optB88-vdW//r²SCAN+rVV10 gives the reaction MoO2Cl2 → MoO2Cl* + Cl* at a full inhibitor layer of 1-octanethiol (bound by OctSH → C8H17S* + ½ H2; 5.6 per nm²) on bare TiN(100) (1.78 nm² cell) (remark: not checked against measurements; other bonds change too) a reaction energy with the products still adsorbed, referenced to the separated reactants of -0.85 eV.
transition-state theory on r²SCAN+rVV10 predicts that the reaction O-H* + HfCp(NMe2)3 → O-Hf(C5H5)(NMe2)2* + HNMe2 (HfCp(NMe2)3 = (cyclopentadienyl)tris(dimethylamido)hafnium) at a full inhibitor layer of 1,2,4-triazole (bound by triazole + OH* → C2H2N3* + H2O; 4.2 per nm²) on a-HfO2 with an OH site density of 6.7 sites/nm² (10 Pa gas pressure, 1.19 nm² cell) (remark: not checked against measurements; a surface atom is drawn up, over an unknown barrier; from a constrained structure, not a true saddle; one patch of a glass that a learned potential made; with estimated vibrations) has a log10 of the net rate per site in s⁻¹ at 150 °C, ignoring competing reactions of -26.6, a log10 of the net rate per site in s⁻¹ at 250 °C, ignoring competing reactions of -22.9 and a log10 of the net rate per site in s⁻¹ at 350 °C, ignoring competing reactions of -20.4.
transition-state theory on rev-vdW-DF2//r²SCAN+rVV10 gives the reaction Ru(PhEt)(Et-chd) → C16H21Ru* + H* (by C-H scission; Ru(PhEt)(Et-chd) = (1-ethyl-1,4-cyclohexadiene)(ethylbenzene)ruthenium) on amorphous MoO3 with 4.1 OH per nm² (a model of molybdenum's native oxide) (1.46 nm² cell, gas at 10 Pa) (remark: this method missed its lab check on sticking probabilities; a by-product's leaving isn't counted; a lower path may exist; an upper limit; from a constrained structure, not a true saddle; its electronic state is in doubt; one patch of a glass that a learned potential made; other bonds change too; the product can fall back, so it assumes a further step that takes 1 s; with estimated vibrations) a log10 of the net rate per site in s⁻¹ at 150 °C, ignoring competing reactions of -8.6, a log10 of the net rate per site in s⁻¹ at 250 °C, ignoring competing reactions of -7.1, a log10 of the net rate per site in s⁻¹ at 350 °C, ignoring competing reactions of -7.5 and a log10 of the net rate per site in s⁻¹ at 450 °C, ignoring competing reactions of -8.6.
transition-state theory on optB88-vdW//r²SCAN+rVV10 gives the reaction Hf(NMe2)4 → HfC8H24N4(H)* (in which its N bonds to the surface's H, with what it took from the surface in brackets; Hf(NMe2)4 = tetrakis(dimethylamido)hafnium) on Ru(0001), with a full layer of H in fcc hollows (1.01 nm² cell, gas at 10 Pa) (remark: r2SCAN+rVV10 missed its lab check on sticking probabilities; another reaction may be faster; the product can fall back, so it assumes a further step that takes 1 s) a log10 of the net rate per site in s⁻¹ at 150 °C, ignoring competing reactions of -1.0, a log10 of the net rate per site in s⁻¹ at 250 °C, ignoring competing reactions of -4.0, a log10 of the net rate per site in s⁻¹ at 350 °C, ignoring competing reactions of -6.1 and a log10 of the net rate per site in s⁻¹ at 450 °C, ignoring competing reactions of -7.5.
r²SCAN+rVV10 predicts that MoCl5 adsorbed on a full inhibitor layer of phenylphosphonic acid (bound by PhPO3H2 + OH* → PC6H6O3* + H2O; 3.6 per nm²) on a-Al2O3 with an OH site density of 7.2 sites/nm² (1.11 nm² supercell) (remark: one patch of a glass that a learned potential made; the slab has a lower form) has a nearest-neighbour distance from the molecule's Cl to inhibitor H of 2.74 Å, a z-position of the precursor Mo relative to the top heavy atom of the undisturbed layer of 1.2 Å and a q_Bader of the adsorbed molecule of -0.07 e.
transition-state theory on r²SCAN+rVV10 gives methoxo(methyl)bis(methylcyclopentadienyl)hafnium adsorbed on (101)-oriented α-cristobalite SiO2 with surface Si–H species at an areal density of 4.9 nm⁻² (1.63 nm² supercell) (remark: not checked against measurements) a common logarithm of k_des in s⁻¹ for the molecularly adsorbed species leaving intact at 150 °C of 12.3.
rev-vdW-DF2//r²SCAN+rVV10 gives the reaction Mo(NMe2)4 → C8H23MoN4* + H* (by C-H scission; Mo(NMe2)4 = tetrakis(dimethylamido)molybdenum) on disordered RuO2 layer on Ru(0001), with 3.8 OH per nm² (a model of ruthenium's native oxide) (1.57 nm² cell) (remark: r2SCAN+rVV10 missed its lab check on barriers; includes a change of the surface's moments; includes a rearrangement of the surface; its electronic state is in doubt; one patch of a glass that a learned potential made) a ΔE‡ (from the adsorbed state) of 0.96 eV.
rev-vdW-DF2//r²SCAN+rVV10 gives the reaction Hf(NEtMe)4 → Hf(NEtMe)3* + NEtMe* (Hf(NEtMe)4 = tetrakis(ethylmethylamido)hafnium) on a-InGaZnO4 with an OH site density of 6.9 sites/nm² (2.33 nm² supercell) (remark: r2SCAN+rVV10 missed its lab check on barriers; a higher saddle may lie on the way; a lower path may exist; one patch of a glass that a learned potential made; the slab has a lower form) an ETS relative to the separated reactants of -1.00 eV.
r²SCAN+rVV10 predicts that a full inhibitor layer of benzenethiol (bound by PhSH → C6H5S* + ½ H2) on clean W(110) (in-plane cell area 1.48 nm², areal density of 2.0 molecules/nm²) has an electronic work function (eWF) of 3.53 eV.
rev-vdW-DF2//r²SCAN+rVV10 predicts that the reaction [C4H9S]* + MoCl5 → Cl* + [C4H9S]MoCl4 at a full inhibitor layer of butanethiol (bound by BuSH → C4H9S* + ½ H2; 6.1 per nm²) on clean Co(0001) (1.47 nm² supercell) (remark: not checked against measurements) has a reaction energy with the products still adsorbed, referenced to the separated reactants of -0.13 eV.
HSE06-D3(BJ)//r²SCAN+rVV10 predicts that H2 adsorbed on AlN(0001), with NH2 on three in four of the top Al atoms and NH3 on the rest, carrying the product of N-H* + Mo(NMe2)4 → N-Mo(NMe2)3* + HNMe2 (1.00 nm² supercell) (remark: not checked against measurements; the polar slab has an unscreened field; the precursor's own reaction is doubtful; the reference surface relaxed to a lower form) has a molecular adsorption energy (negative if bound) of -0.10 eV.
optB88-vdW//r²SCAN+rVV10 gives tetrakis(dimethylamido)hafnium adsorbed on a full inhibitor layer of acetic acid (bound by AcOH → C2H3O2* + ½ H2; 7.2 per nm²), less one molecule per cell, on clean Pt(111) (1.67 nm² supercell) (remark: not checked against measurements; the inhibitors move aside, over an unknown barrier) a molecular adsorption energy (negative if bound) of -1.54 eV.
HSE06-D3(BJ)//r²SCAN+rVV10 predicts that the reaction Ge-H* + SiH3Cl → Ge-Cl* + SiH4 on Si0.5Ge0.5(100)-(2×1) slab with one H adsorbed on each atom of the surface dimers (1.22 nm² supercell) (remark: not checked against measurements; one random arrangement of the alloy) has a reaction energy with the products still adsorbed, referenced to the separated reactants of -0.21 eV, a reaction energy including product desorption, relative to the separated reactants of 0.05 eV and a ΔE_des (gaseous product) of 0.25 eV.
transition-state theory on rev-vdW-DF2//r²SCAN+rVV10 (no better than guessing on published processes) gives the initial uptake of (cyclopentadienyl)tris(dimethylamido)zirconium with no inhibitor on TiN(100) (bare) versus OH-terminated a-SiO2 at 4.1 per nm² (10 Pa precursor partial pressure) (remark: this method missed its lab check on sticking probabilities; first steps on ideal surfaces, not a film's selectivity; one patch of a glass that a learned potential made; the slab has a lower form; this approach missed its lab check on selectivity; uptake on SiO2 may be too high; uptake on TiN(100) may be too high) a log₁₀ of the uptake-rate ratio of TiN(100) to SiO2 at 150 °C of 0.0 and a log₁₀ of the uptake-rate ratio of TiN(100) to SiO2 at 250 °C of -1.2.
transition-state theory on HSE06-D3(BJ)//r²SCAN+rVV10 gives the reaction C2H5O* + H2 → EtOH + H* at a full inhibitor layer of ethanol (bound by EtOH + OH* → C2H5O* + H2O; 5.7 per nm²) on native cobalt oxide, modelled as wurtzite CoO(0001) with 5.7 bridging OH/nm² (10 Pa gas pressure, 1.40 nm² cell) (remark: r2SCAN+rVV10 missed its lab check on layers' densities and losses; includes a rearrangement of the surface; the loss may only thin the layer; the reference surface relaxed to a lower form) a log10 of the net rate per site in s⁻¹ at 150 °C, ignoring competing reactions of -6.9, a log10 of the net rate per site in s⁻¹ at 250 °C, ignoring competing reactions of -4.1, a log10 of the net rate per site in s⁻¹ at 350 °C, ignoring competing reactions of -2.5 and a log10 of the net rate per site in s⁻¹ at 450 °C, ignoring competing reactions of -1.6.
HSE06-D3(BJ)//r²SCAN+rVV10 predicts that the reaction N-H* + Ru(tmm)(CO)3 → N-Ru(CO)3(tmm·H)* (Ru(tmm)(CO)3 = tricarbonyl(trimethylenemethane)ruthenium) on Si(100)-(2×1), with one NH2 and one H on each dimer, and every NH2 on the same side of the row (1.18 nm² cell) (remark: not checked against measurements) has a reaction energy with the products still adsorbed, referenced to the separated reactants of -0.02 eV.
transition-state theory on r²SCAN+rVV10 gives the reaction [C2H3O2]* + CoCp(CO)2 → [C2H3O2]Co(C5H5)(CO)* + CO (CoCp(CO)2 = dicarbonyl(cyclopentadienyl)cobalt) at a full inhibitor layer of acetic acid (bound by AcOH → C2H3O2* + ½ H2; 6.7 per nm²), less one molecule per cell, on clean Cu(111) (10 Pa gas pressure, 1.48 nm² cell) (remark: not checked against measurements; its electronic state is in doubt; with estimated vibrations) a log10 of the net rate per site in s⁻¹ at 150 °C, ignoring competing reactions of -14.0, a log10 of the net rate per site in s⁻¹ at 250 °C, ignoring competing reactions of -11.5 and a log10 of the net rate per site in s⁻¹ at 350 °C, ignoring competing reactions of -9.7.
rev-vdW-DF2//r²SCAN+rVV10 gives the reaction [C6H5N]H* + Ru(EtCp)2 → [C6H5N]Ru(EtCp)* + EtCpH (Ru(EtCp)2 = bis(ethylcyclopentadienyl)ruthenium) at a full inhibitor layer of aniline (bound by aniline → C6H6N* + ½ H2; 3.0 per nm²), less one molecule per cell, on clean Rh(111) (0.99 nm² supercell) (remark: not checked against measurements; its electronic state is in doubt; r2SCAN+rVV10's magnetism here may be an artefact) a reaction energy with the products still adsorbed, referenced to the separated reactants of 1.10 eV.
transition-state theory on HSE06-D3(BJ)//r²SCAN+rVV10 predicts that H2 adsorbed on amorphous Si3N4 with 4.3 NH2 and 4.3 NH per nm², carrying the product of CoCp(CO)2 → Co(C5H5)(CO)* + CO (10 Pa gas pressure, 1.16 nm² cell) (remark: not checked against measurements; one patch of a glass that a learned potential made; the precursor's own reaction is doubtful; the slab has a lower form) has a common logarithm of the fraction of sites occupied by the intact molecule at equilibrium at 250 °C, disregarding reactions of -7.9.
transition-state theory on ωB97M-V//r²SCAN+rVV10 predicts that the reaction C2H3O2* + H2 → AcOH + H* at a full inhibitor layer of acetic acid (bound by AcOH + OH* → C2H3O2* + H2O; 3.4 per nm²) on a-WO3 surface (4.1 OH nm⁻²) representing the native oxide of tungsten (10 Pa gas pressure, 1.46 nm² cell) (remark: r2SCAN+rVV10 missed its lab check on layers' densities and losses; from a constrained structure, not a true saddle; one patch of a glass that a learned potential made; the reference surface relaxed to a lower form; with estimated vibrations) has a kB T² d ln k/dT for the reaction from the adsorbed state at 250 °C of 1.17 eV, a lg(k/s⁻¹) for the reaction starting from the adsorbed state, 250 °C of 0.4 and a log10 γ (γ = reaction probability per collision) at 250 °C of -11.9.
transition-state theory on optB88-vdW//r²SCAN+rVV10 gives the reaction Ru(dmpd)* + H2 → RuH* + Hdmpd on hydroxylated monoclinic ZrO2(-111), with 4.5 bridging OH per nm², carrying the product of O-H* + Ru(dmpd)2 → O-Ru(dmpd)* + Hdmpd (10 Pa gas pressure, 1.33 nm² cell) (remark: not checked against measurements; includes a rearrangement of the surface; the precursor's own reaction is doubtful; with estimated vibrations) a lg(k/s⁻¹) for the reaction starting from the adsorbed state, 250 °C of 7.0.
RPBE//r²SCAN+rVV10 predicts that the reaction MoO2Cl2 → MoO2Cl* + Cl* on Mo(110), with half a layer of O in threefold hollows (2×1) (1.12 nm² cell) (remark: r2SCAN+rVV10 missed its lab check on barriers; a lower path may exist; its electronic state is in doubt; other bonds change too; the path was followed in a higher electronic state) has an ETS relative to the separated reactants of -0.02 eV.
transition-state theory on r²SCAN+rVV10 gives the reaction O-H* + Si(nPr)(OMe)3 → O-Si(nPr)(OMe)2* + MeOH (Si(nPr)(OMe)3 = trimethoxy(propyl)silane) on a-TiO2 with an OH site density of 4.1 sites/nm² (10 Pa gas pressure, 1.46 nm² cell) (remark: this method missed its lab check on sticking probabilities; one patch of a glass that a learned potential made; the saddle covers only part of the step; the saddle may be that of another motion) a log10(A / s⁻¹) for the reaction from the adsorbed state at 250 °C of 12.6, a lg(k/s⁻¹) for the reaction starting from the adsorbed state, 250 °C of 6.2 and a log10 γ (γ = reaction probability per collision) at 250 °C of -1.8.